Relaxed structures from a DFT study of a free-standing (010) film of 2 cation layers cut from monoclinic (P21/c) Hf0.5Zr0.5O2; Hf and Zr in alternate planes, bare

They can include metastable forms, forms that only their symmetry keeps from distorting, and reference structures, such as a clean host or a free molecule. Many lattices were held, and may come from another functional. Learned potentials proposed many of the starting structures, and made any amorphous part.

A film (2 Hf, 8 O and 2 Zr atoms), relaxed in r2SCAN+rVV10:
12
Lattice="5.1073 0 0 0.8419 5.2008 0 0 0 18.9" pbc="T T F"
O 3.798 4.938 7.006
O 2.404 2.736 7.554
Zr 1.605 1.06 7.679
O 4.915 1.747 8.455
Hf 4.068 3.594 8.484
O 2.204 0.156 9.401
O 5.586 4.398 9.705
O 3.125 2.853 10.246
Zr 3.953 0.996 10.544
Hf 2.177 4.511 11.023
O 0.484 1.034 11.555
O 3.799 5.152 11.894
